formula & space group & system & method & result \\
\hline
Ca3AuAl3Ge2 & No. 157 & neutral Ge-on-Al antisite defect, calculated in a cell of 27 atoms & r2SCAN+SOC & DOS near E_F (about ±0.4 eV) 0.212 states/eV per atom \\
CaMgZn2Al2 & No. 164 & Ga substituting for Zn, 1/12 substitution & HSE06 & DOS near E_F (about ±0.4 eV) 0.313 states/eV per atom \\
MoRh4 & No. 12 & Mn substituting for Mo, 1/6 substitution & r2SCAN & DOS near E_F (about ±0.4 eV) 1.065 states/eV per atom; spin polarization P close to the Fermi level 0.75 %; total magnetic moment per cell 4.056 μ_B; maximum atom-resolved spin moment 3.901 μ_B \\
CaNbIr2Al & No. 119 & Sn substituting for Al, 1/5 substitution & r2SCAN & DOS near E_F (about ±0.4 eV) 0.708 states/eV per atom \\
Zr5Te4 & I4/m & - & optB88-vdW & DOS near E_F (about ±0.4 eV) 0.688 states/eV per atom \\
D024 TiPt3 & - & Au substituting for Pt (site 1 of 2), 1/24 substitution & HSE06 & DOS near E_F (about ±0.4 eV) 0.268 states/eV per atom \\
HfZrCS & P-6m2 & F substituting for C, 1 in 8 & r2SCAN & DOS near E_F (about ±0.4 eV) 0.287 states/eV per atom \\
ordered NbWS2.5Se1.5 & No. 6 & Te substituting for Se (site 1 of 3), 1/6 substitution & GFN1-xTB (tight binding) & DOS near E_F (about ±0.4 eV) 0.788 states/eV per atom \\
ordered Sn0.125Si0.875 & No. 11 & neutral interstitial F atom, calculated in a cell of 32 atoms & TM & DOS near E_F (about ±0.4 eV) 0.080 states/eV per atom \\
Hf4ZnN2S & P-6m2 & - & PBEsol & DOS near E_F (about ±0.4 eV) 0.302 states/eV per atom \\
Mg2Cu3Ge & No. 166 & neutral Ge vacancy, calculated in a cell of 24 atoms & r2SCAN & DOS near E_F (about ±0.4 eV) 0.313 states/eV per atom \\
EuAu2Ge2 & Fmmm & - & r2SCAN & DOS near E_F (about ±0.4 eV) 1.240 states/eV per atom; spin polarization P close to the Fermi level 76.91 %; maximum atom-resolved spin moment 6.459 μ_B \\
MgCrFe2B4 & No. 47 & - & r2SCAN+rVV10 & DOS near E_F (about ±0.4 eV) 0.326 states/eV per atom; spin polarization P close to the Fermi level -17.89 %; maximum atom-resolved spin moment 1.709 μ_B \\
Mg4In3 & No. 176 & Pb substituting for Mg (next to 9 In and 3 Mg), 1/16 substitution & HSE06 & DOS near E_F (about ±0.4 eV) 0.393 states/eV per atom \\
HfMnAu4 & P4/mmm & W substituting for Hf, 1 in 4 & PBEsol & DOS near E_F (about ±0.4 eV) 0.435 states/eV per atom; spin polarization P close to the Fermi level 13.49 %; total magnetic moment per cell 16.97 μ_B; maximum atom-resolved spin moment 4.002 μ_B \\
Mo4Co3 & No. 65 & - & HSE06 & DOS near E_F (about ±0.4 eV) 0.660 states/eV per atom \\
Sc4AgZnGa2 & No. 166 & neutral Ga vacancy, calculated in a cell of 32 atoms & PBEsol & DOS near E_F (about ±0.4 eV) 0.854 states/eV per atom \\
PtPdAg14 & No. 38 & neutral Pt-on-Ag antisite defect (site 2 of 7), calculated in a cell of 32 atoms & HSE06 & DOS near E_F (about ±0.4 eV) 0.251 states/eV per atom \\
Sn7Ge4Si & No. 156 & - & MGGAC & DOS near E_F (about ±0.4 eV) 0.046 states/eV per atom \\
Hf4Zr3N8 & No. 12 & neutral interstitial B atom, calculated in a cell of 30 atoms & r2SCAN & DOS near E_F (about ±0.4 eV) 0.250 states/eV per atom \\
NbAu6Ni & No. 123 & - & PBEsol & DOS near E_F (about ±0.4 eV) 1.157 states/eV per atom; maximum atom-resolved spin moment 0.000 μ_B \\
HfZr3Ti4Pd4 & I4mm & - & r2SCAN & DOS near E_F (about ±0.4 eV) 0.716 states/eV per atom; ΔH_mix relative to ZrTiPd (P4/mmm) and HfTiPd (P4/mmm) 0.040 meV atom⁻¹ \\
tungsten diarsenide & No. 12 & Ga substituting for W, 1/12 substitution & HSE06 & DOS near E_F (about ±0.4 eV) 0.321 states/eV per atom \\
Ca3Ir2Ge4 & C2/m & Fe substituting for Ir, 1 in 8 & r2SCAN & DOS near E_F (about ±0.4 eV) 0.416 states/eV per atom; spin polarization P close to the Fermi level -3.67 % \\